DFT results

[DFT (r2SCAN)] zinc-blende Si0.5Ge0.5 [F-43m, no. 216], O-B pair (O_{i}–B_{Si}), an ordered alloy, charge -1, C1 but nearly Cs symmetry, local vibrational mode: the 4th highest of 6 (remark: the structure may be metastable in r2SCAN): mode kinetic energy fraction on the defect B = 0.92, fraction of the mode's kinetic energy on a Ge atom 2.15 Å from the defect's B atom (larger fraction of 2 such atoms) = 0.03, kinetic energy fraction of the mode localized on the smaller contributor of the 2 Ge neighbors at 2.15 Å from the defect B = 0.03, angle of the mode eigenvector to a ⟨110⟩ axis at the defect's boron atom = 7 °
[DFT (LDA)] perovskite SrZrO3 with 1 Sc substituting for Zr and 1 H interstitial per 8 formula units, lowest arrangement found, stress-free, space group P1, pseudocubic axes a ≤ b ≤ c (remark: the same calculation in PBEsol on the r2SCAN+rVV10 structure missed its lab check): aa component of the electronic dielectric tensor = 4.63, ε∞ along b = 4.62, electronic (ion-clamped) permittivity along c = 4.54
[DD-PBE0 on HSE06 geometries] α-aluminum oxide, Al-site Co, charge -1, spin 3/2, about C3 symmetry, nucleus: Al with 6 O at 1.89 to 1.93 Å, 2.7 Å from the atom with the most spin: ²⁷Al nuclear quadrupole coupling constant (NQCC) = 1.23 MHz, net unpaired spin inside the atomic Voronoi polyhedron = -0.001 electrons
[RPBE] GaSb (gallium antimonide) [F-43m, no. 216], under a constant hydrostatic pressure of 8 GPa, in shear on (111) along [11-2], other stresses relaxed, stress and strain counted from the hydrostatic state: shear force per unit deformed area at 21% shear strain = 2.61 GPa, shear force per unit deformed area at 24.5% shear strain = 2.51 GPa